{"formula": "Cs2BaSn2Te4", "sg": "#12", "xc": "DFT-r2SCAN", "energy of formation [eV/atom]": -1.1}
{"formula": "MgZrO3", "sg": "R-3", "xc": "rMS-RPBEl", "computed smallest direct gap [eV]": 5.020}
{"formula": "Sr4Pd2Au", "sg": "#166", "xc": "DFT-r2SCAN", "energy of formation [eV/atom]": -0.6}
{"formula": "Zn3HgCd6S2Te8", "sg": "P1", "xc": "DFT-HSE06", "energy of formation [eV/atom]": -0.6}
{"formula": "Mg2Zr2Mn", "sg": "I4/mmm", "case": "-3% uniaxial strain along [110]", "xc": "DFT-PBEsol", "volume [Å³/atom]": 20}
{"formula": "CsCl-type strontium telluride", "case": "external pressure of 1 GPa", "xc": "DFT-HSE06", "volume [Å³/atom]": 33}
{"formula": "IrPt2Al4", "sg": "C2/m", "xc": "PET-OMAD-S (machine-learned potential)", "energy of formation [eV/atom]": -0.7}
{"formula": "LuGa2Al4P7", "sg": "#44", "xc": "DFT-r2SCAN", "computed band gap [eV]": 1.3}
{"formula": "Ir2ZnGa", "sg": "Fm-3m", "xc": "DFT-PBEsol", "volume [Å³/atom]": 14}
{"formula": "Cd2PbS3", "sg": "#139", "xc": "DFT-r2SCAN", "density [g/cm³]": 6.489, "mean distance to the nearest neighbour [Å]": 2.693, "lattice constant a [Å]": 4.034, "lattice constant c [Å]": 16.61, "mean distance from the Pb site to its 6 nearest neighbours [Å]": 2.863}
{"formula": "YOs3B2", "sg": "#191", "xc": "MACE-MPA-0 (machine-learned potential)", "elastic constant C44 [GPa]": 115.6, "Poisson's ratio (Hill average)": 0.334, "longitudinal speed of sound in a polycrystal [km/s]": 4.940, "transverse speed of sound in a polycrystal [km/s]": 2.467, "elastic Debye temperature [K]": 346.4}
{"formula": "copper cadmium tin selenide", "sg": "#38", "xc": "DFT-PBEsol", "density of states within about 0.4 eV of the Fermi level [states/eV per atom]": 0.309, "energy relative to the I-42m order [meV/atom]": 42.34}
{"formula": "InAl4P4N", "sg": "#44", "xc": "DFT-r2SCAN", "volume [Å³/atom]": 19}
{"formula": "yttrium bromide", "sg": "#176", "case": "using the CeBr3 cell parameters", "xc": "DFT-PBEsol", "elastic constant C11 [GPa]": 25.46, "elastic constant C12 [GPa]": 7.54, "elastic constant C13 [GPa]": 28.36, "elastic constant C33 [GPa]": 46.97, "elastic constant C44 [GPa]": 23.61}
{"formula": "Y3CoAl3Si2", "sg": "P-62m", "case": "+4.5% shear strain between [0001] and [1-100]", "xc": "DFT-r2SCAN", "density of states within about 0.2 eV of the Fermi level [states/eV per atom]": 0.269, "energy relative to the unstrained cell [meV/atom]": 12.56, "shear stress [GPa]": 4.760}
{"formula": "niobium dioxide", "sg": "#12", "xc": "revTPSS", "remark": "doubtful: it includes the strain energy of another functional's geometry", "energy relative to the I41/a structure [meV/atom]": 34.24}